Relaxed structures from a DFT study of O on B's site beside O on N's site in free-standing monolayer h-BN

They can include metastable forms and reference structures, such as a clean host or a free molecule. Learned potentials proposed many of the starting structures, and made any amorphous part.

A slab (B80N80O2), relaxed in rev-vdW-DF2:
162
Lattice="22.5838 0 0 -11.2919 19.5581 0 0 0 16" pbc="T T F"
O 0 1.623 7.211
B -1.209 2.23 7.492
B 1.208 2.23 7.493
N -1.249 3.67 7.564
N 1.249 3.67 7.566
B 0 4.396 7.566
N 0 5.835 7.625
N 2.42 1.456 7.722
N 20.163 1.456 7.72
B 3.704 2.17 7.736
B 18.879 2.17 7.733
N 3.739 3.623 7.698
N 18.845 3.623 7.693
B 4.999 4.343 7.734
B 17.584 4.343 7.728
B -2.503 4.374 7.652
B 2.503 4.374 7.656
N -2.507 5.819 7.68
N 2.507 5.819 7.686
N 5.009 5.794 7.744
N 17.575 5.794 7.736
B -3.763 6.533 7.721
B -1.256 6.55 7.668
B 1.256 6.55 7.671
B 3.762 6.533 7.729
N -3.764 7.98 7.744
N -1.256 7.994 7.706
N 1.255 7.994 7.709
B -2.512 8.711 7.737
B 0 8.716 7.719
B 2.511 8.711 7.744
N 0 10.163 7.747
B 7.494 -0.001 7.789
B 10.027 -0.001 7.78
B 12.557 -0.001 7.78
B 15.089 -0.001 7.788
N 4.965 1.447 7.783
N 7.498 1.446 7.78
N 10.028 1.446 7.776
N 12.556 1.446 7.775
N 15.085 1.446 7.777
N 17.618 1.447 7.78
B 6.235 2.166 7.774
B 8.764 2.165 7.777
B 11.292 2.165 7.776
B 13.819 2.165 7.775
B 16.348 2.166 7.77
N 6.252 3.615 7.761
N 8.771 3.613 7.779
N 11.292 3.613 7.781
N 13.813 3.613 7.775
N 16.332 3.615 7.755
B 7.513 4.336 7.774
B 10.032 4.334 7.786
B 12.552 4.334 7.784
B 15.07 4.336 7.769
N 7.519 5.785 7.784
N 10.034 5.782 7.803
N 12.55 5.782 7.8
N 15.064 5.785 7.777
B 6.266 6.514 7.776
B 8.777 6.506 7.807
B 11.292 6.504 7.816
B 13.806 6.506 7.802
B 16.317 6.514 7.768
N 3.763 7.98 7.753
N 6.269 7.963 7.799
N 8.779 7.955 7.835
N 11.292 7.952 7.848
N 13.804 7.955 7.829
N 16.314 7.964 7.79
B -5.019 8.697 7.779
B 5.019 8.697 7.789
B 7.525 8.683 7.834
B 15.058 8.683 7.826
N -5.019 10.145 7.804
N 5.019 10.145 7.813
N -2.511 10.158 7.762
N 2.511 10.158 7.769
B -3.768 10.877 7.792
B -1.257 10.884 7.762
B 1.256 10.884 7.765
B 3.767 10.877 7.8
B 16.309 10.863 7.845
N -3.769 12.325 7.809
N -1.257 12.332 7.778
N 1.256 12.331 7.781
N 3.768 12.325 7.816
B -5.025 13.045 7.844
B -2.514 13.052 7.796
B 0 13.055 7.782
B 2.514 13.052 7.801
N -2.517 14.501 7.802
N 0 14.503 7.788
N 2.516 14.501 7.806
B -3.776 15.222 7.822
B -1.259 15.224 7.792
B 1.259 15.224 7.794
B 3.776 15.222 7.826
N -3.783 16.67 7.814
N -1.262 16.672 7.79
N 1.261 16.672 7.791
N 3.783 16.67 7.817
B -5.047 17.39 7.832
B -2.524 17.392 7.795
B 0 17.392 7.786
B 2.524 17.392 7.797
B 5.046 17.39 7.834
N -5.065 18.839 7.806
N -2.53 18.839 7.787
N 0 18.839 7.781
N 2.53 18.839 7.787
N 5.064 18.839 7.806
B -6.337 19.556 7.812
B 6.337 19.556 7.811
B 2.401 0.014 7.92
B 20.182 0.014 7.92
B 10.036 8.676 7.865
B 12.548 8.676 7.862
N 7.526 10.131 7.867
N 10.036 10.123 7.911
N 12.548 10.123 7.907
N 15.057 10.131 7.859
B 8.782 10.849 7.913
B 11.292 10.843 7.944
B 13.802 10.849 7.907
B 6.275 10.863 7.854
N -6.276 12.311 7.871
N 6.275 12.311 7.879
B 5.025 13.045 7.852
B 7.531 13.028 7.932
B 15.053 13.028 7.926
N -7.534 14.476 7.946
N -5.03 14.495 7.851
N 5.03 14.495 7.857
B -6.288 15.215 7.894
B 6.288 15.215 7.899
N -6.301 16.666 7.882
N 6.301 16.666 7.886
B -7.564 17.386 7.929
B 7.564 17.386 7.931
N -7.609 18.838 7.873
N 7.609 18.838 7.873
N 8.781 12.296 7.958
N 11.292 12.288 8.01
N 13.802 12.296 7.953
B 10.037 13.011 8.024
B 12.547 13.011 8.021
N 7.534 14.476 7.952
B 8.789 15.187 8.028
B 13.794 15.187 8.025
N -8.798 16.636 8.025
N 8.798 16.636 8.027
N 10.036 14.454 8.096
N 12.547 14.454 8.094
B 11.292 15.165 8.177
B 10.052 17.325 8.196
B 12.532 17.325 8.195
N -10.076 18.761 8.197
N 10.076 18.762 8.197
N 11.292 16.6 8.306
O 11.292 19.302 8.789

A slab (B80N80O2, charge -1, net moment 1 μB), relaxed in r2SCAN+rVV10:
162
Lattice="22.4948 0 0 -11.2474 19.4811 0 0 0 16" pbc="T T F"
O 0.03 1.592 7.064
N 20.046 1.445 7.224
B -1.206 2.179 7.201
N 15.01 1.44 7.324
N 17.522 1.44 7.277
B 18.794 2.15 7.254
B 16.274 2.155 7.297
N -1.241 3.631 7.319
N 16.258 3.604 7.298
N 18.761 3.608 7.273
B -2.491 4.335 7.324
B 15.009 4.321 7.334
B 17.512 4.321 7.298
N 17.503 5.771 7.331
N 5.007 18.756 7.344
B 8.821 19.447 7.35
B 3.764 19.476 7.344
B 6.276 19.47 7.318
N 9.995 1.441 7.433
N 12.502 1.441 7.381
B 1.212 2.18 7.405
B 11.25 2.159 7.413
B 13.76 2.158 7.352
N 11.249 3.603 7.426
N 13.753 3.603 7.356
B 0.001 4.345 7.419
B 12.503 4.322 7.398
N -2.496 5.783 7.375
N 12.5 5.767 7.414
N 15.002 5.768 7.353
B -3.745 6.495 7.365
B -1.249 6.502 7.432
B 13.752 6.488 7.394
B 16.253 6.489 7.352
N -3.747 7.941 7.392
N 13.749 7.932 7.418
N 16.249 7.934 7.378
B -4.997 8.658 7.391
B -2.499 8.663 7.429
B 14.999 8.655 7.408
N -4.997 10.101 7.408
N -2.498 10.106 7.438
N 14.998 10.098 7.434
B -6.248 10.822 7.425
B -3.749 10.825 7.422
N -6.246 12.263 7.439
N -3.748 12.267 7.424
B -4.999 12.987 7.43
B -2.499 12.989 7.435
N -4.997 14.428 7.433
N -2.499 14.431 7.427
N 0.001 14.432 7.447
B -3.751 15.152 7.425
B -1.249 15.153 7.43
B 1.253 15.153 7.442
N -3.75 16.594 7.423
N -1.25 16.596 7.419
N 1.251 16.595 7.417
N 3.752 16.593 7.413
N 6.252 16.59 7.447
B -5.005 17.315 7.449
B -2.502 17.316 7.421
B 0.002 17.316 7.413
B 2.507 17.315 7.4
B 5.012 17.314 7.398
N -2.503 18.759 7.428
N 0.001 18.759 7.406
N 2.504 18.758 7.372
N 7.506 18.754 7.356
B -1.252 19.478 7.422
B 1.256 19.478 7.386
N 4.976 1.439 7.545
N 7.487 1.44 7.479
B 6.227 2.156 7.521
B 8.74 2.159 7.467
N 1.249 3.629 7.49
N 6.24 3.602 7.538
N 8.744 3.603 7.488
B 7.491 4.322 7.522
B 9.997 4.323 7.466
N 0.001 5.79 7.464
N 7.496 5.767 7.537
N 9.998 5.766 7.483
B 1.25 6.502 7.525
B 8.747 6.488 7.518
B 11.25 6.488 7.459
N -1.249 7.947 7.456
N 1.25 7.946 7.533
N 8.748 7.931 7.532
N 11.249 7.931 7.481
B 0 8.664 7.497
B 9.999 8.655 7.52
B 12.499 8.655 7.465
N 0.001 10.108 7.495
N 2.5 10.106 7.542
N 9.999 10.096 7.545
N 12.499 10.096 7.5
B -1.249 10.827 7.464
B 1.251 10.827 7.513
B 3.751 10.825 7.544
B 11.249 10.822 7.548
B 13.748 10.821 7.484
N -1.249 12.269 7.456
N 1.25 12.269 7.494
N 3.75 12.266 7.522
N 6.249 12.262 7.548
N 13.749 12.261 7.521
B -7.498 12.985 7.487
B 0.001 12.99 7.466
B 2.502 12.99 7.495
B 5.002 12.989 7.522
N -7.494 14.423 7.507
N 2.5 14.431 7.464
N 4.999 14.428 7.49
B -6.251 15.15 7.472
B 3.755 15.153 7.456
B 6.255 15.154 7.501
N -6.248 16.59 7.485
B 7.519 17.318 7.461
N 9.981 18.718 7.476
N -5.007 18.757 7.453
B -6.269 19.474 7.509
B -3.76 19.478 7.451
N 2.449 1.435 7.6
B 3.707 2.15 7.568
N 3.737 3.603 7.555
B 2.493 4.335 7.55
B 4.986 4.32 7.556
N 2.499 5.782 7.563
N 4.995 5.768 7.569
B 3.747 6.495 7.572
B 6.245 6.488 7.559
N 3.749 7.94 7.571
N 6.248 7.933 7.565
B 2.5 8.663 7.553
B 4.999 8.659 7.568
B 7.499 8.656 7.554
N 4.999 10.101 7.559
N 7.499 10.097 7.56
B 6.25 10.823 7.557
B 8.75 10.823 7.563
N 8.75 12.262 7.583
N 11.25 12.259 7.6
B 7.501 12.988 7.566
B 10.001 12.993 7.618
B 12.498 12.989 7.6
N 7.497 14.423 7.56
B 13.748 15.146 7.612
B 8.751 15.156 7.614
N 8.748 16.578 7.586
B -7.503 17.31 7.581
N -7.507 18.752 7.57
N 10.002 14.425 7.669
N 12.502 14.422 7.677
N -8.736 16.578 7.672
B 10.005 17.355 7.673
B 11.25 15.165 7.753
B -8.76 19.472 7.79
N 11.256 16.587 7.89
B -9.98 17.282 7.953
N -9.858 18.685 8.276
O -10.869 19.269 8.936

A slab (B80N80O2, charge -1, net moment 1 μB), relaxed in rev-vdW-DF2:
162
Lattice="22.5838 0 0 -11.2919 19.5581 0 0 0 16" pbc="T T F"
O 0.024 1.59 7.045
N 20.122 1.451 7.236
B -1.214 2.188 7.187
B 10.033 -0.002 7.345
N 12.549 1.448 7.327
N 15.067 1.447 7.301
N 17.588 1.447 7.282
B 13.812 2.168 7.318
B 16.336 2.165 7.288
B 18.865 2.16 7.256
N -1.249 3.646 7.285
N 13.806 3.619 7.333
N 16.32 3.62 7.289
N 18.833 3.623 7.261
B 15.066 4.34 7.323
B 17.579 4.34 7.287
B -2.503 4.353 7.295
N -2.508 5.807 7.332
N 17.57 5.795 7.316
B -3.761 6.523 7.333
B 16.316 6.516 7.347
B -1.256 15.214 7.346
N -1.256 16.662 7.335
N 1.255 16.662 7.344
B -2.514 17.385 7.346
B 0 17.386 7.333
B 2.515 17.385 7.349
N -0.001 18.834 7.328
N 2.512 18.833 7.325
N 5.025 18.831 7.34
B 6.298 19.549 7.329
B 1.259 19.556 7.324
B 3.777 19.554 7.319
N 7.515 1.447 7.413
N 10.032 1.448 7.363
B 1.216 2.187 7.369
B 8.772 2.168 7.401
B 11.292 2.169 7.356
N 1.253 3.644 7.433
N 8.777 3.618 7.432
N 11.291 3.619 7.383
B 10.034 4.341 7.425
B 12.55 4.341 7.374
B 0 4.363 7.365
N 0.001 5.814 7.395
N 12.548 5.791 7.408
N 15.059 5.792 7.351
B -1.255 6.529 7.369
B 1.254 6.529 7.447
B 13.805 6.515 7.398
N -3.764 7.974 7.355
N -1.255 7.979 7.383
N 1.255 7.979 7.447
N 13.802 7.965 7.437
N 16.312 7.967 7.377
B -5.018 8.694 7.372
B -2.51 8.698 7.369
B 0 8.7 7.412
B 15.057 8.691 7.422
N -5.019 10.143 7.388
N -2.51 10.147 7.373
N 0 10.149 7.406
B -6.274 10.866 7.427
B -3.765 10.869 7.378
B -1.255 10.871 7.382
B 1.255 10.871 7.428
N -6.273 12.312 7.441
N -3.764 12.316 7.376
N -1.255 12.319 7.371
N 1.254 12.319 7.411
B -5.021 13.04 7.405
B -2.511 13.042 7.365
B 0 13.043 7.379
B 2.511 13.043 7.431
N -5.019 14.486 7.404
N -2.51 14.489 7.354
N 0 14.49 7.359
N 2.509 14.489 7.404
B -3.767 15.213 7.371
B 1.256 15.214 7.367
B 3.768 15.214 7.424
N -3.767 16.661 7.364
N 3.766 16.66 7.385
B -5.027 17.384 7.407
B 5.03 17.384 7.395
N -5.029 18.832 7.404
N -2.515 18.834 7.352
N 7.533 18.83 7.387
B 8.848 19.53 7.386
B -3.777 19.555 7.386
N 4.994 1.446 7.495
B 3.721 2.16 7.519
B 6.25 2.166 7.461
N 3.75 3.618 7.493
N 6.263 3.618 7.477
B 5.004 4.339 7.493
B 7.519 4.34 7.469
B 2.502 4.353 7.485
N 2.508 5.806 7.487
N 5.013 5.793 7.506
N 7.524 5.791 7.496
N 10.036 5.791 7.461
B 3.761 6.522 7.502
B 6.268 6.516 7.513
B 8.78 6.515 7.497
B 11.292 6.515 7.457
N 3.763 7.973 7.503
N 6.271 7.966 7.531
N 8.782 7.964 7.532
N 11.292 7.964 7.5
B 2.509 8.699 7.474
B 5.018 8.694 7.522
B 7.527 8.691 7.546
B 10.037 8.691 7.539
B 12.548 8.69 7.493
N 2.509 10.147 7.466
N 5.018 10.142 7.524
N 12.548 10.137 7.54
N 15.056 10.139 7.453
B 3.765 10.87 7.491
B 13.801 10.866 7.517
N 3.763 12.317 7.477
B -7.529 13.038 7.507
B 5.021 13.042 7.507
N -7.525 14.481 7.525
N 5.018 14.487 7.483
B -6.277 15.211 7.464
B 6.278 15.215 7.518
N -6.273 16.656 7.47
N 6.276 16.657 7.467
B 7.546 17.388 7.496
N 10.006 18.792 7.539
B -6.295 19.551 7.47
N 2.459 1.442 7.565
N 7.528 10.139 7.569
N 10.038 10.137 7.582
B 6.274 10.867 7.552
B 8.784 10.868 7.595
B 11.293 10.867 7.593
N 6.272 12.313 7.555
N 8.783 12.312 7.626
N 13.803 12.311 7.558
B 7.529 13.041 7.596
B 12.547 13.042 7.645
N 7.525 14.482 7.596
B -8.781 15.208 7.642
N 8.781 16.646 7.633
B -7.533 17.38 7.579
N -7.538 18.827 7.556
N 11.294 12.31 7.65
B 10.04 13.046 7.668
N 10.04 14.485 7.72
N 12.552 14.481 7.721
B 8.784 15.217 7.659
N -8.77 16.647 7.696
B 10.044 17.421 7.729
B 11.295 15.227 7.801
B -8.795 19.551 7.779
N 11.303 16.656 7.934
B -10.015 17.357 7.982
N -9.893 18.77 8.291
O -10.906 19.366 8.955

A slab (B80N80O2, charge -2), relaxed in rev-vdW-DF2:
162
Lattice="22.5838 0 0 -11.2919 19.5581 0 0 0 16" pbc="T T F"
N 10.024 18.736 6.847
B 8.879 19.473 7.044
N 20.131 1.433 7.08
N 17.592 1.442 7.221
O 0.039 1.577 7.186
B 18.882 2.141 7.179
B -1.204 2.163 7.199
N 15.069 1.445 7.314
B 13.817 2.166 7.343
B 16.345 2.158 7.267
N 13.808 3.619 7.348
N 16.324 3.616 7.276
N 18.84 3.613 7.25
B -2.495 4.339 7.331
B 15.072 4.337 7.326
B 17.589 4.33 7.285
N 17.574 5.79 7.334
B 10.043 17.445 7.338
N 7.536 18.824 7.297
B 6.309 19.541 7.298
N 10.034 1.448 7.419
N 12.551 1.447 7.371
B 11.294 2.169 7.404
N -1.245 3.631 7.353
N 11.293 3.62 7.425
B 12.553 4.341 7.399
N -2.505 5.799 7.394
N 12.55 5.792 7.427
N 15.062 5.791 7.356
B -3.757 6.515 7.376
B 13.808 6.516 7.405
B 16.321 6.513 7.358
N -3.762 7.97 7.403
N 13.804 7.966 7.435
N 16.314 7.966 7.387
B -5.016 8.692 7.397
B -2.509 8.693 7.442
B 15.059 8.693 7.418
N -5.018 10.142 7.404
N -2.509 10.143 7.44
N 15.057 10.142 7.435
B -6.274 10.87 7.415
B -3.764 10.867 7.412
N -6.273 12.316 7.411
N -3.763 12.314 7.398
N -1.255 12.315 7.447
B -7.531 13.05 7.448
B -5.02 13.042 7.391
B -2.51 13.04 7.409
N -7.527 14.491 7.443
N -5.016 14.486 7.377
N -2.508 14.487 7.388
N -0.001 14.487 7.441
B -6.277 15.216 7.41
B -3.767 15.213 7.372
B -1.256 15.212 7.404
N -6.27 16.657 7.422
N -3.763 16.659 7.369
N -1.255 16.66 7.387
N 1.253 16.66 7.426
B -5.027 17.384 7.4
B -2.514 17.384 7.378
B 0 17.384 7.398
B 2.514 17.384 7.425
B 5.028 17.384 7.443
B 7.544 17.388 7.44
N -5.027 18.832 7.424
N -2.514 18.833 7.394
N -0.001 18.833 7.387
N 2.512 18.832 7.384
N 5.024 18.83 7.369
B -3.779 19.554 7.43
B -1.259 19.556 7.399
B 1.26 19.555 7.379
B 3.781 19.552 7.354
N 7.517 1.447 7.48
B 1.22 2.17 7.535
B 8.772 2.167 7.467
N 8.779 3.619 7.506
B 0 4.346 7.496
B 10.035 4.342 7.481
N -0.001 5.805 7.529
N 10.037 5.793 7.51
B -1.254 6.519 7.47
B 11.294 6.518 7.483
N -1.255 7.974 7.485
N 11.293 7.967 7.512
B -0.001 8.694 7.534
B 12.549 8.696 7.488
N -0.001 10.145 7.52
N 12.548 10.142 7.514
B -1.255 10.867 7.468
B 1.253 10.868 7.55
B 13.801 10.875 7.481
N 1.252 12.316 7.524
N 13.802 12.318 7.496
B -0.001 13.04 7.47
B 2.508 13.041 7.544
N 2.505 14.487 7.509
B -8.789 15.233 7.529
B 1.255 15.213 7.458
B 3.765 15.214 7.518
N 3.761 16.659 7.466
N 6.267 16.656 7.494
N 8.775 16.653 7.526
B -7.536 17.384 7.513
N -7.537 18.826 7.55
B -6.303 19.547 7.507
N 4.998 1.444 7.593
B 6.247 2.162 7.557
N 1.252 3.637 7.599
N 3.751 3.616 7.646
N 6.265 3.617 7.59
B 2.499 4.345 7.647
B 5.002 4.334 7.629
B 7.517 4.339 7.562
N 2.506 5.803 7.645
N 5.013 5.792 7.642
N 7.525 5.792 7.588
B 1.251 6.521 7.594
B 3.759 6.519 7.648
B 6.267 6.515 7.625
B 8.78 6.517 7.562
N 1.253 7.974 7.59
N 3.762 7.971 7.643
N 6.271 7.967 7.636
N 8.782 7.967 7.586
B 2.507 8.694 7.615
B 5.016 8.694 7.642
B 7.527 8.694 7.619
B 10.038 8.696 7.562
N 2.507 10.144 7.598
N 5.016 10.142 7.637
N 7.527 10.142 7.63
N 10.038 10.142 7.585
B 3.762 10.868 7.612
B 6.273 10.87 7.635
B 8.784 10.876 7.616
B 11.293 10.878 7.563
N 3.76 12.315 7.592
N 6.269 12.314 7.63
N 8.782 12.317 7.624
N 11.293 12.319 7.587
B 5.018 13.043 7.602
B 7.528 13.049 7.627
B 10.04 13.062 7.608
B 12.545 13.061 7.566
N 5.012 14.486 7.57
N 7.521 14.485 7.613
N 10.038 14.495 7.607
N 12.548 14.495 7.606
B 6.275 15.218 7.565
B 8.783 15.234 7.6
B 11.29 15.261 7.634
N -8.779 16.666 7.577
N 2.467 1.436 7.714
B 3.716 2.151 7.656
N 11.292 16.684 7.669
B -10.039 17.403 7.849
B -8.806 19.524 7.853
N -9.892 18.748 8.375
O -10.839 19.319 9.153
